crystal, space group, case, method, remark, result
interstitial O at the Σ7 (321)[-111] symmetric tilt grain boundary in CsCl-type NiAl, -, 1 solute atom per 0.92 nm², r²SCAN, not checked against measurements, "Rice-Wang change in work of separation per solute atom, solute at its most stable site on either fracture surface (negative if embrittling) -1.45 eV; solute-induced change in work of separation, with the solute at its most stable site on either fracture surface -0.25 J/m^2; ΔE_seg,surf vs interstitial site in bulk NiAl, most stable site on either fracture surface, negative if bound -3.00 eV"
molecular O2 interstitial defect in a-In2O3, -, averaged over sites bordering voids, HSE06 (relaxed in HSE06), "a learned potential made the glass; not checked against measurements, and a related check on crystals missed", transition level (2−/0) below E_c 0.29 eV; acceptor level (1−/0) below E_c 0.39 eV; double acceptor level (2−/1−) below E_c 0.18 eV
beta-Si3N4, -, "Pt_{i}, total magnetic moment 0 μB for q = 0 and 1 μB for q = -1", HSE06, one charge is never the lowest (negative U), "configuration-coordinate difference ΔQ between the q = 0 and q = -1 equilibrium geometries 1.76 amu^½ Å; max. atomic displacement, 0/-1 0.18 Å"
Ni adsorbed on free-standing monolayer 1T-SnSe2, -, -, rev-vdW-DF2, -, most stable charge state for E_F at midgap 0.00 e
InGaZnO4 in a low-density amorphous state at 5.24 g/cm³, -, "O atom (bonded to 1 In and 2 Ga; to 2 In, 1 Ga and 1 Zn without the defect; 2.85 Å from the defect) at an O vacancy holding two H (charge +2; as one H on metal and a hydroxyl; the missing O was bonded to 2 In and 2 Zn; nearest metals Zn at 1.9 Å, Zn at 2.0 Å, In at 2.3 Å, In at 2.7 Å and Ga at 3.5 Å)", HSE06 on r2SCAN geometries, such values missed their lab check; a learned potential made the glass, ¹⁷O quadrupole coupling C_Q (eQV_zz/h) 6.15 MHz
reaction dmbd* → CH3C(CH)C(CH2)CH3* + H* on Ru(10-15), -, "dmbd: 2,3-dimethylbutadiene", optB88-vdW//rev-vdW-DF2, the same calculation in rev-vdW-DF2 missed its lab check, activation energy from the adsorbed reactant 0.90 eV; E_TS relative to the gas-phase reactant -2.19 eV
the reaction Mo(PF2)(PF3)* → Mo(PF3)* + PF2* on Mo(110), -, -, rev-vdW-DF2, this method puts whole depositions too far uphill, Δ_rE for separately adsorbed species 0.04 eV
adlayer of N(CH3)2 on the Si termination of Mo5Si3(110), -, surface cell area 1.01 nm², rev-vdW-DF2, "the surface itself rearranges; a forced packing, past saturation", "work function at a coverage of 8.0 per nm² 3.09 eV; adsorbate Bader charge, averaged over the adlayer, at 8.0 adsorbates/nm² -0.61 e"
(CH3)3CNH* → (CH3)3CN* + H* on the Si-terminated (10-11) surface of hexagonal MoSi2, -, -, harmonic transition-state theory on r2SCAN+rVV10//rev-vdW-DF2, the same calculation in rev-vdW-DF2 missed its lab check on barriers, "log10(k_1/s⁻¹), forward step, T = 200 °C 3.3; log10(k_1/s⁻¹), forward step, T = 300 °C 5.1; log10(k_1/s⁻¹), forward step, T = 400 °C 6.4; log10 of the reverse rate coefficient in s⁻¹ per surface site at 300 °C, for unit coverages of the reacting species 4.4"
c-BN, -, "H_{i}, charge -1, C3v symmetry, local vibrational mode: the 2nd highest of 2, a bend or wag of H across its bond to B, 2-fold degenerate", HSE06 at r2SCAN's lattice, -, wave number within the harmonic approximation 1954 1/cm
Ru(CO)3 + Cl channel of gas-phase RuCl(CO)3 dissociation, -, -, PBE0-D3(BJ)//ωB97X-D3(BJ), not checked against measurements, bond dissociation energy D_0 3.51 eV
gaseous IrOF2, -, name: difluorooxoiridium, ωB97M-V//ωB97X-D3(BJ), -, Ir 5d character of the added electron's orbital in the geometry-optimised anion 42 %; Ir 6s character of the added electron's orbital in the geometry-optimised anion 27 %; O 2p character of the added electron's orbital in the geometry-optimised anion 16 %; F 2p character of the added electron's orbital in the geometry-optimised anion 13 %; root-mean-square (RMS) radius of the orbital occupied by the extra electron in the geometry-optimized anion 1.5 Å
*CH3I → *CH3 + *I over Rh(111), -, -, r2SCAN+rVV10//rev-vdW-DF2, not checked against measurements; the slab's lower magnetic state isn't used, Δ_rE for separately adsorbed species -1.64 eV
am-Al2O3 with a surface OH concentration of 7.2 per nm², -, "C atom (bonded to 3 H and C; one of 2 alike) of intact adsorbed iPrOH, areal coverage of 0.90 per square nanometer", r2SCAN ΔSCF on r2SCAN+rVV10 geometries, "one small patch, and a learned potential made the glass; the surface is metastable, as it has a lower form", C 1s XPS binding energy referred to the vacuum level of the surface before adsorption and calibrated to a single measured peak 290.70 eV
dissociation of gaseous RuF3(OH)⁻ into RuF3 and OH⁻, -, -, ωB97M-V//ωB97X-D3(BJ), not checked against measurements, fragmentation energy at 0 K 4.96 eV
near-interface H interstitial at coherently strained Al0.25Ga0.75N on GaN(0001), -, "5.0 Å into the Al0.25Ga0.75N from interface 1, the Ga face, (0001), of GaN against Al0.25Ga0.75N, bonded to 1 Ga + 1 N at charge +1, bonded to 1 Al + 2 Ga at charge -1", HSE06, one site in one model; a metastable level; this method missed its lab check, "trap energy E_T − E_V for the 0/-1 transition, with respect to the GaN valence band 1.97 eV; depth of the (0/-1) level below the GaN conduction band minimum 1.24 eV; trap energy E_T − E_V for the 0/-1 transition, with respect to the Al0.25Ga0.75N valence band 2.14 eV; depth of the (0/-1) level below the Al0.25Ga0.75N conduction band minimum 1.58 eV"
Be-Zr co-doped wurtzite GaN with 16.7% Be and 16.7% Zr on the cation sites, -, "no applied stress, one SQS realization with cell contents Ga32Be8Zr8N48", r2SCAN+rVV10, not checked against measurements, piezoelectric coupling coefficient k_t^2 8.8 %
Sr3Ti2O7 in the Ruddlesden-Popper structure, -, "(001)-oriented film under +1% biaxial strain, space group I4/mmm", r2SCAN+rVV10, not checked against measurements, normalized projection of the VBM onto O atoms 0.98; proportion of the conduction band edge derived from titanium states 0.94
a-InZnO (In:Zn = 1:5), -, "O atom (bonded to 4 Zn; 3.90 Å from the defect) at an O vacancy (charge +2; the missing O was bonded to 4 Zn; nearest metals Zn at 1.7 Å, Zn at 2.1 Å, Zn at 2.9 Å, Zn at 2.9 Å and Zn at 3.0 Å)", HSE06 on r2SCAN geometries, such values missed their lab check; a learned potential made the glass, ¹⁷O quadrupole coupling C_Q (eQV_zz/h) 2.01 MHz
single Ru adatom on the Cu(110) surface, -, -, transition-state theory on PBEsol with r2SCAN+rVV10's prefactor, "the same calculation in r2SCAN+rVV10 missed its lab check on barriers; the adatom is metastable, as it's lower once it enters or rearranges the surface; the prefactor is assumed, and may be tenfold off", single-path rate of place exchange between adatom and surface atom at 25 °C 6.2e+06 s⁻¹; single-path rate of place exchange between adatom and surface atom at 100 °C 8.3e+07 s⁻¹; single-path rate of place exchange between adatom and surface atom at 250 °C 1.6e+09 s⁻¹; single-path rate of place exchange between adatom and surface atom at 400 °C 8.4e+09 s⁻¹
the aqueous cleavage of the Si-N bond of Si(NH2)2F-NHSiH3 (a cluster model of silicon nitride) by HF, -, "2 further explicit waters, etchant at 1 mol/L, associative path", ωB97M-V/SMD//B3LYP-D4, this method missed its lab check, free energy of the adduct INT4 relative to the isolated reactants at 25 °C -46.9 kJ mol⁻¹; Gibbs free energy of the product complex relative to the separated reactants at 25 °C -107.6 kJ mol⁻¹
Al2La intermetallic, Fd-3m, V_{Al}, r2SCAN + dilute-defect thermodynamics, not checked against measurements, low-temperature effective formation energy at exact stoichiometry 1.39 eV
AlH(CH3)2F* → Al(CH3)2F* + H* on the Al-terminated Al3Ti(110) surface, -, -, harmonic transition-state theory on r2SCAN+rVV10//rev-vdW-DF2, the same calculation in rev-vdW-DF2 missed its lab check on barriers, "log10(k_1/s⁻¹), forward step, T = 200 °C 12.7; log10(k_1/s⁻¹), forward step, T = 300 °C 12.6; log10(k_1/s⁻¹), forward step, T = 400 °C 12.5; log10 of the reverse rate coefficient in s⁻¹ per surface site at 300 °C, for unit coverages of the reacting species 11.7"
Al, Fm-3m, "cleavage through a sheet of V on Al sites in the (111) plane, 3.63 V per nm² or 1 per 4 primitive cells of the plane, neutral cell, cut between atomic planes 2.30 Å apart, with V on the relaxed surface after cleaving", r²SCAN, -, QTAIM atomic charge q(V) 0.36 e; shortest V-Al interatomic distance 2.709 Å; vertical position of V with respect to the outermost host atom (positive outward) -0.16 Å; V magnetic moment 1.84 μB